First-principles data

We ran r2SCAN on La2PdPt2Sn3Y [Amm2] and found that its small-sphere absorption in water over the 400–700 nm range is 14 μm²/μm³ and its small-sphere absorption in water over the 700–1350 nm range is 4.1 μm²/μm³.
When Ni9Ti2Zr [R3m] is calculated with r2SCAN, the small-sphere absorption in water over the 400–700 nm range is 8.4 μm²/μm³ and the small-sphere absorption in water over the 700–1350 nm range is 2.3 μm²/μm³.
When ScHfRuZn [P4mm] is calculated with r2SCAN, the small-sphere absorption in water over the 400–700 nm range is 14 μm²/μm³ and the small-sphere absorption in water over the 700–1350 nm range is 4.7 μm²/μm³.
We ran r2SCAN on Fe5IrPt2 [I4/mmm] and found that its small-sphere absorption in water over the 400–700 nm range is 13 μm²/μm³ and its small-sphere absorption in water over the 700–1350 nm range is 5.1 μm²/μm³.
When Ge4Ho4InNi2 [C2/m] is calculated with r2SCAN, the small-sphere absorption in water over the 400–700 nm range is 13 μm²/μm³ and the small-sphere absorption in water over the 700–1350 nm range is 4.9 μm²/μm³.
We ran r2SCAN on In4Sr3 [Immm] and found that its small-sphere absorption in water over the 400–700 nm range is 26 μm²/μm³ and its small-sphere absorption in water over the 700–1350 nm range is 6.0 μm²/μm³.
We ran r2SCAN on SrCaPt2Ga2 [P-3m1] and found that its small-sphere absorption in water over the 400–700 nm range is 29 μm²/μm³ and its small-sphere absorption in water over the 700–1350 nm range is 9.1 μm²/μm³.
When Ca3Ni4Ge4 [Immm] is calculated with r2SCAN, the small-sphere absorption in water over the 400–700 nm range is 28 μm²/μm³ and the small-sphere absorption in water over the 700–1350 nm range is 7.2 μm²/μm³.